First-principles data

When caesium hexafluorozirconate (Cs2ZrF6) (space group #225) is calculated with r²SCAN0, the calculated band-gap energy is 10.8 eV.
When Y2Cu2CdTe5 (space group R3m) is calculated with HSE06, the calculated band-gap energy is 1.1 eV.
When SnCsIO6 (space group #149) is calculated with HSE06, the calculated band-gap energy is 4.2 eV.
We ran r2SCAN on NaLiO (space group P213) and found that its calculated band-gap energy is 3.3 eV.
We ran an optimally tuned hybrid with spin-orbit coupling on Hf2Ba3O7 (space group #139) and found that its calculated band-gap energy is 5.8 eV.
When K2PdS2 (space group Immm) is calculated with HSE06, the calculated band-gap energy is 2.2 eV.
We ran HSE06 on InCuRb2Cl6 (space group #164) and found that its calculated band-gap energy is 2.9 eV.
When MnNi2Cl6 (space group #12) is calculated with r²SCAN+U+rVV10, the calculated band-gap energy is 2.9 eV.